Calculated properties

crystal	space group	system	functional	remark	result
Ca3Ir2Au	P4/mmm	-	HSE06	doubtful	near-Fermi-level density of states (DOS, window half-width ≈ 0.2 eV) 0.234 states/eV per atom
MgFeO₄	Pnc2, orthorhombic	keeping the MgRuO₄ lattice	MACE-MPA-0 (machine-learned potential)	without LO-TO splitting	highest phonon wavenumber at q = 0 (without LO–TO splitting) 469 cm^-1
YRuIr	Imma, orthorhombic	biaxially strained by +3% in the (001) plane	PET-OMAD-S (machine-learned potential)	without LO-TO splitting	highest phonon wavenumber at q = 0 (without LO–TO splitting) 230 cm^-1
Ti₃Co	P6₃/mmc, hexagonal	-	PBEsol	-	V/N 14 Å^3/atom
HfTaNbIr	F4̄3m, cubic	-	optB88-vdW	without LO-TO splitting	highest phonon wavenumber at q = 0 (without LO–TO splitting) 204 cm^-1
Ga₃AlPAs₃	Pmm2, orthorhombic	biaxially strained by -1.5% in the (001) plane	PBEsol	-	V/N 22 Å^3/atom
Zn₂SeTe	P3m1, trigonal	-	LDA	-	V/N 25 Å^3/atom
MgZn₂CdTe₄	Pm, monoclinic	-	r2SCAN	-	ΔE_f -0.7 eV atom⁻¹
Ag3In2GaO6	C2/m	-	PET-OMAD-S (machine-learned potential)	-	K_0 128 GPa
CoAgTe4	P2/m	at 1 GPa	HISS	-	calculated E_gap 0.0 eV
VMoSe₄	P6̄m2, hexagonal	-	LDA	doubtful	V/N 19 Å^3/atom
Ti₂S₃Se	Pm, monoclinic	-	r²SCAN+rVV10	-	ρ 3.744 g/cm^3; average nearest-neighbour interatomic distance 2.435 Å; lattice parameter a 5.861 Å; b-axis length 3.439 Å; lattice parameter c 5.961 Å; conventional-cell β 90.06 °
MgPb2ZnTe4	R3m	on the lattice of MgHg2ZnTe4	PBEsol	without LO-TO splitting	highest phonon wavenumber at q = 0 (without LO–TO splitting) 315 cm^-1
HfZrRu2Sb2	P-4m2	-	LDA (VWN)	-	calculated E_gap 0.0 eV
Li2AuCu3	P4/mmm	-	r2SCAN	-	V/N 13 Å^3/atom
Mg₂Cd₂HgTe₅	R3m, rhombohedral	-	PBEsol	-	K_0 39 GPa
Ga₄BSb₅	R3m, rhombohedral	-	r²SCAN+SOC	-	near-Fermi-level density of states (DOS, window half-width ≈ 0.2 eV) 0.023 states/eV per atom
WMoAl₂	Pm, monoclinic	-	LDA	doubtful: it includes the strain energy of another functional's geometry	ΔE_f -0.1 eV atom⁻¹
KCsO	P4/nmm	-	PBEsol	-	conduction-band effective mass 0.53 m_e
CoCu2In2	P3m1	at 8 GPa	PBEsol	-	near-Fermi-level density of states (DOS, window half-width ≈ 0.2 eV) 0.696 states/eV per atom; spin polarization near the Fermi level -13.14 %
thortveitite-type yttrium disilicate	-	-	r²SCAN+rVV10	doubtful: it includes the strain energy of another functional's geometry	ΔE_f -3.6 eV atom⁻¹
PCl3	P63	at 0.5 GPa	HSE06+D3	-	calculated E_gap 5.2 eV
KBeSb	P6₃/mmc, hexagonal	-	mBJ	-	hole effective mass m_h* harmonically averaged over directions 0.342 m_e
SbNO	I2₁2₁2₁, orthorhombic	-	HSE06	-	calculated E_gap 2.5 eV